thermal ALD of Al3Ti on Al-terminated Al3Ti(110) from Ti(N(CH3)2)2Cl2, then AlH3(N(CH3)3), doses: 10 Pa for 2 s then 100 Pa for 10 s, with 5 s purges | a mean-field microkinetic model on r2SCAN+rVV10//rev-vdW-DF2 (worse than guessing on published processes) (remark: this model missed its lab check; growth from the precursor alone may be false; the model has no sink for the precursor's carbon, so any that stays limits growth; some by-products' volatility is assumed; saturation is unsure, as dense layers rebuild the surface; no growth of Al3Ti, with solid AlN favoured; that may be false, as this functional puts deposition too far uphill; the co-reactant alone keeps depositing its own metal; a gap in growth may be false, as a full layer can jam in the model) | net Al deposition per ALD cycle at 300 °C: 0.019 atoms/nm² | net Ti deposition per ALD cycle at 300 °C: 0.0062 atoms/nm²
three-step thermal ALD of RhAl on the Al/Rh-terminated (110) surface of RhAl with Rh(CH2CHCH2)3, Al(N(CH3)2)3 and H2 dosed in that order, doses: 10 Pa for 2 s then 100 Pa for 10 s then 100 Pa for 10 s, with 5 s purges | a mean-field microkinetic model on rev-vdW-DF2 (worse than guessing on published processes) (remark: this model missed its lab check; the model has no sink for the precursor's carbon, so any that stays limits growth; self-limited growth, off the film's composition) | net Al deposition per ALD cycle at 300 °C: 1.9 atoms/nm² | net Rh deposition per ALD cycle at 300 °C: 1.2 atoms/nm²
thermal ALD of RuAl on Al-terminated RuAl(100) from Ru(EtCp)2, then Al(CH3)3, doses: 10 Pa for 2 s then 100 Pa for 10 s, with 5 s purges | a mean-field microkinetic model on RPBE//rev-vdW-DF2 (worse than guessing on published processes) (remark: this model missed its lab check; depends on steps whose barriers are unknown; the model has no sink for the precursor's carbon, so any that stays limits growth; no growth of RuAl; that may be false, as this functional puts deposition too far uphill; not yet steady) | net Al deposition per ALD cycle at 300 °C: 0.060 atoms/nm² | net Ru deposition per ALD cycle at 300 °C: 0.00 atoms/nm²